Computed values

crystal, case, method, remark, electronic energy of the quartet relative to the sextet [eV]
gaseous MnCp(CO)(SMe2)⁺, "sextet, cation of: carbonyl(cyclopentadienyl)(dimethyl sulfide)manganese", PBE0-D3(BJ)//ωB97X-D3(BJ), a ground state's spin is unsure, 0.09